With r2SCAN meta-GGA, we obtain for ScPtCu2 (space group No. 59) a L* (CIELAB colour) of 75, a redness (a*) of 0.00, a color parameter b* of -4 and a C* (CIELAB color) of 4.